Ge2Al2Te5 (space group P-3m1)
functional: LDA
remark: doubtful
average DOS within approximately ±0.2 eV of the Fermi level: 0.134 states/eV per atom

ordered Ta0.8Nb0.2N (space group Amm2, no. 38), (001) biaxial strain, ε∥ = -3%, ε⊥ = 0
functional: GGA-PBEsol
E_strain: 60.56 meV/atom
average in-plane stress (σxx + σyy)/2 (tensile > 0): -31.80 GPa

ThTi2O6 (space group C2/c)
functional: BLYP
hole effective mass (harmonic mean over directions): 2.456 m_e

ruthenium niobium oxide (RuNbO4) (space group Cmmm, no. 65), with the lattice vectors of VNbO4
functional: GGA-PBEsol
average DOS within approximately ±0.2 eV of the Fermi level: 0.540 states/eV per atom
degree of spin polarisation around EF: -33.44 %
largest on-site spin moment: 0.679 Bohr magnetons